First-principles data

formula; symmetry; case; theory; remark; change in the relaxed work of separation per C atom (its segregation energy from the crystal to the new surface, negative if it embrittles) [eV]; relative change in the relaxed work of separation (from the pure crystal's) [%]; relaxed work of separation (both faces together) [J/m²]
hexagonal Co; #194; decohesion at a (0001) layer of interstitial carbon atoms, 4.78 C atoms/nm² (1 per 4 primitive surface cells), charge-neutral supercell, cleaved between atomic layers 1.98 Å apart; r2SCAN on rescaled PBEsol geometries; not checked against measurements; 0.17; 3.0; 4.51